crystal & theory & result \\
\hline
aluminum nitride (10$\bar{1}$0) (P6$_3$mc) on top of Ge$_2$ON$_2$ (010) (Cmc2$_1$), fit 2 & r2SCAN+rVV10 with HSE06 band edges & valence band offset ΔE$_v$ (positive if lower in Ge$_2$ON$_2$) 0.265 eV; conduction band offset ΔE$_c$ (positive if lower in Ge$_2$ON$_2$) 1.45 eV \\
bismuth scandate (010) (Cc) on top of barium titanate (110) (P4mm) & r2SCAN+rVV10 with HSE06 band edges & valence band offset ΔE$_v$ (positive if lower in BaTiO$_3$) 0.0851 eV; conduction band offset ΔE$_c$ (positive if lower in BaTiO$_3$) 0.387 eV \\
strontium chloride (111) (Fm$\bar{3}$m) on top of boron nitride (0001) (P6$_3$/mmc) & r2SCAN+rVV10 with HSE06 band edges & valence band offset ΔE$_v$ (positive if lower in BN) -1.06 eV; conduction band offset ΔE$_c$ (positive if lower in BN) 0.0709 eV \\
barium zirconate (100) (Pm$\bar{3}$m) on top of Mg$_2$NF (001) (I4$_1$/amd) & r2SCAN+rVV10 with HSE06 band edges & valence band offset ΔE$_v$ (positive if lower in Mg$_2$NF) -0.946 eV; conduction band offset ΔE$_c$ (positive if lower in Mg$_2$NF) 0.0605 eV \\
Fm-3m Rb2S(110) on Fm-3m K2Se(110), fit 2 & r2SCAN+rVV10 with HSE06 band edges & valence band offset ΔE$_v$ (positive if lower in K$_2$Se) -0.132 eV; conduction band offset ΔE$_c$ (positive if lower in K$_2$Se) -0.133 eV \\
calcium fluoride (111) (Fm$\bar{3}$m) on top of nickel chloride (0001) (R$\bar{3}$m) & r2SCAN+rVV10 with HSE06 band edges & valence band offset ΔE$_v$ (positive if lower in NiCl$_2$) -1.17 eV; conduction band offset ΔE$_c$ (positive if lower in NiCl$_2$) 4.09 eV \\
lithium bromide (100) (Fm$\bar{3}$m) on top of calcium sulfide (100) (Fm$\bar{3}$m) & r2SCAN+rVV10 with HSE06 band edges & valence band offset ΔE$_v$ (positive if lower in CaS) -1.05 eV; conduction band offset ΔE$_c$ (positive if lower in CaS) 1.69 eV \\
potassium chloride (100) (Fm$\bar{3}$m) on top of zinc tin antimonide (100) (I$\bar{4}$2d) & r2SCAN+rVV10 with HSE06 band edges & valence band offset ΔE$_v$ (positive if lower in ZnSnSb$_2$) -2.85 eV; conduction band offset ΔE$_c$ (positive if lower in ZnSnSb$_2$) 3.38 eV \\
gallium arsenide (100) (F$\bar{4}$3m) on top of beryllium telluride (100) (F$\bar{4}$3m), fit 2 & r2SCAN+rVV10 with HSE06 band edges & valence band offset ΔE$_v$ (positive if lower in BeTe) 0.0116 eV; conduction band offset ΔE$_c$ (positive if lower in BeTe) -1.07 eV \\
aluminum arsenide (110) (F$\bar{4}$3m) on top of zinc thioaluminate (110) (Fd$\bar{3}$m) & r2SCAN+rVV10 with HSE06 band edges & valence band offset ΔE$_v$ (positive if lower in ZnAl$_2$S$_4$) 1.45 eV; conduction band offset ΔE$_c$ (positive if lower in ZnAl$_2$S$_4$) 0.0171 eV \\
zinc tungstate (110) (P2/c) on top of scandium niobate (110) (P2/c), fit 4 & r2SCAN+rVV10 with HSE06 band edges & valence band offset ΔE$_v$ (positive if lower in ScNbO$_4$) -0.108 eV; conduction band offset ΔE$_c$ (positive if lower in ScNbO$_4$) -0.897 eV \\
strontium fluoride (111) (Fm$\bar{3}$m) on top of silver(III) oxide (010) (Fdd2), fit 2 & r2SCAN+rVV10 with HSE06 band edges & valence band offset ΔE$_v$ (positive if lower in Ag$_2$O$_3$) -2.17 eV; conduction band offset ΔE$_c$ (positive if lower in Ag$_2$O$_3$) 5.20 eV \\
sodium chloride (100) (Fm$\bar{3}$m) on top of lanthanum rhodate (001) (Pnma), fit 3 & r2SCAN+rVV10 with HSE06 band edges & valence band offset ΔE$_v$ (positive if lower in LaRhO$_3$) -2.41 eV; conduction band offset ΔE$_c$ (positive if lower in LaRhO$_3$) 2.13 eV \\
potassium hexafluorosilicate (111) (Fm$\bar{3}$m) on top of tin dioxide (101) (P4$_2$/mnm) & r2SCAN+rVV10 with HSE06 band edges & valence band offset ΔE$_v$ (positive if lower in SnO$_2$) -1.24 eV; conduction band offset ΔE$_c$ (positive if lower in SnO$_2$) 6.11 eV \\
sodium fluoride (100) (Fm$\bar{3}$m) on top of mercuric iodide (001) (P4$_2$/nmc), fit 2 & r2SCAN+rVV10 with HSE06 band edges & valence band offset ΔE$_v$ (positive if lower in HgI$_2$) -2.43 eV; conduction band offset ΔE$_c$ (positive if lower in HgI$_2$) 4.64 eV \\
yttrium oxide (110) (Ia$\bar{3}$) on top of CuBS$_2$ (101) (I$\bar{4}$2d) & r2SCAN+rVV10 with HSE06 band edges & valence band offset ΔE$_v$ (positive if lower in CuBS$_2$) -1.98 eV; conduction band offset ΔE$_c$ (positive if lower in CuBS$_2$) 0.960 eV \\
zirconium diselenide (0001) (P$\bar{3}$m1) on top of lanthanum vanadate (010) (P2$_1$/c), fit 2 & r2SCAN+rVV10 with HSE06 band edges & valence band offset ΔE$_v$ (positive if lower in LaVO$_4$) 2.12 eV; conduction band offset ΔE$_c$ (positive if lower in LaVO$_4$) -2.16 eV \\
strontium telluride (100) (Fm$\bar{3}$m) on top of barium selenide (100) (Fm$\bar{3}$m) & r2SCAN+rVV10 with HSE06 band edges & valence band offset ΔE$_v$ (positive if lower in BaSe) 0.838 eV; conduction band offset ΔE$_c$ (positive if lower in BaSe) 0.368 eV \\
calcium magnesium nitride (10$\bar{1}$1) (P$\bar{3}$m1) on top of MgAl$_2$C$_2$ (10$\bar{1}$1) (P$\bar{3}$m1), fit 3 & r2SCAN+rVV10 with HSE06 band edges & valence band offset ΔE$_v$ (positive if lower in MgAl$_2$C$_2$) -1.31 eV; conduction band offset ΔE$_c$ (positive if lower in MgAl$_2$C$_2$) -0.532 eV \\
P63mc ZnS(10-10) [4H polytype] on Pnnm Bi2O2S(011), fit 2 & r2SCAN+rVV10 with HSE06 band edges & valence band offset ΔE$_v$ (positive if lower in Bi$_2$O$_2$S) 0.0561 eV; conduction band offset ΔE$_c$ (positive if lower in Bi$_2$O$_2$S) 2.16 eV \\
strontium sulfide (100) (Fm$\bar{3}$m) on top of zinc orthostannate (001) (Imma) [spinel (100)] & r2SCAN+rVV10 with HSE06 band edges & valence band offset ΔE$_v$ (positive if lower in Zn$_2$SnO$_4$) 1.11 eV; conduction band offset ΔE$_c$ (positive if lower in Zn$_2$SnO$_4$) 1.71 eV \\
zinc fluoride (110) (P4$_2$/mnm) on top of zinc oxide (10$\bar{1}$0) (P6$_3$mc) & r2SCAN+rVV10 with HSE06 band edges & valence band offset ΔE$_v$ (positive if lower in ZnO) -1.65 eV; conduction band offset ΔE$_c$ (positive if lower in ZnO) 1.99 eV \\
potassium iodide (110) (Fm$\bar{3}$m) on top of scandium aluminate (100) (Pnma) & r2SCAN+rVV10 with HSE06 band edges & valence band offset ΔE$_v$ (positive if lower in ScAlO$_3$) 1.10 eV; conduction band offset ΔE$_c$ (positive if lower in ScAlO$_3$) -0.726 eV \\
P63/mmc WS2(0001) on R-3c Ga2O3(0001) & r2SCAN+rVV10 with HSE06 band edges & valence band offset ΔE$_v$ (positive if lower in Ga$_2$O$_3$) 1.78 eV; conduction band offset ΔE$_c$ (positive if lower in Ga$_2$O$_3$) -1.35 eV \\